[TASK] InAl4P4As (I-4): harmonic average of the effective mass of holes over crystal directions = 0.355 m₀
[HSE06] La2TaNbO8 (C2), -1.6% biaxial strain in the (100) plane: calculated band-gap energy = 5.37 eV
[r2SCAN] Ni₃Au (P6₃/mmc, #194), at the lattice parameters of Ni₃In: bulk modulus B_0 = 161 GPa
[rVV10] C₁₂H₁₆CdN₂O₈ (C2/m, #12): calculated band-gap energy = 3.23 eV
[HSE06+D3(BJ)] C₆H₄BCl₃N₂Se (C2/m, #12), at 4.5 GPa: electron effective mass = 2.09 m₀
[OFR2] TaAu2 (P6/mmm): cell volume per atom = 16.9 Å³ per atom
[r2SCAN] K₅PdAgO₂ (P4/mmm, #123) (remark: doubtful: the gap is so narrow that the bands may be inverted): electron effective mass = 0.56 m₀
[MACE-MPA-0 (machine-learned potential)] Cd₇Sn₂ (P3̄1m, #162): bulk modulus B_0 = 36 GPa
[r2SCAN+rVV10] In₂Ga₂P₃As (Pm, #6), (001)-plane biaxial strain: +1.5%: electron effective mass = 0.08 m₀
[GFN1-xTB (tight binding)] Bi₄SSeTe₄ (R3m, #160), uniaxial strain ε = -2% along [112̄0]: cell volume per atom = 27.9 Å³ per atom
[OFR2] SrAg₆As₂ (P4/mmm, #123), at 3 GPa: cell volume per atom = 18.8 Å³ per atom
[PBEsol] Pb2ZrSnO6 (Pm) (remark: without LO-TO splitting): highest Γ-point phonon frequency = 713 cm^-1